PBEsol predicts that a (10-10)-oriented slab of Cu2Ti (about 7 Å thick) has a density of states within about 0.2 eV of the Fermi energy of 1.027 states/eV per atom.
MACE-MPA-0 (machine-learned potential) predicts that In2Se6Ti3 (space group C2/m) has a ΔHf of -0.94 eV atom⁻¹.
MACE-MPA-0 (machine-learned potential) gives the (001) surface of Pt2AuZn6 (space group C2/m) (15.7 Å film) an E_surf of 0.96 J m-2.
HISS gives substitutional mercury on the silver site (Hg_Ag) (site 4 of 6) in Ag3AuIn2 (space group P3m1) (1 in 24) a density of states within about 0.4 eV of the Fermi energy of 0.275 states/eV per atom.
optPBE-vdW gives substitutional zinc on the indium site (Zn_In) in Al2In2N7Sc3 (space group R-3m) (16.7% Zn) (remark: doubtful) a net spin magnetic moment per cell of 0.368 Bohr magnetons and a maximum spin magnetic moment on a single atom of 0.045 Bohr magnetons.
r2SCAN gives the In6Pd4Sr (001) surface (space group I-42m) (10.0 Å film) an average nearest-neighbor distance of 2.708 angstrom, a film thickness measured between the outermost atomic centers of 9.140 angstrom and a shortest interatomic contact of 2.615 angstrom.
HISS predicts that substitutional cadmium on the tin site (Cd_Sn) (site 1 of 8) in AuCuSn2 (space group P3m1) (1 in 24) has a density of states within about 0.4 eV of the Fermi energy of 0.282 states/eV per atom.
HSE06 predicts that the F3HgNa (11-20) surface (space group R3c) (5.9 Å film) has an E_surf of 0.27 J m-2.